DFT results

| Crystal | System | Theory | Remark | Initial-state contribution to the O 1s binding energy shift from the average over O atoms in the defect-free film [eV] | Initial-state O 1s core-level shift (CLS) from the same atom's binding energy in the pristine structure [eV] |
|---|---|---|---|---|---|
| amorphous InGaZnO4 of low density (4.75 g/cm³) | O atom (bonded to 2 Ga and 1 Zn; 3.89 Å from the defect) at interstitial H (charge +1; as a hydroxyl; nearest metals Ga at 2.4 Å, Ga at 2.6 Å, Zn at 2.7 Å, Zn at 2.9 Å and In at 3.2 Å) | r²SCAN | not checked against measurements; a learned potential made the glass; without the cell's charged background, about 0.2 eV higher per unit of positive charge; with the core hole its sign may differ | 0.88 | 0.23 |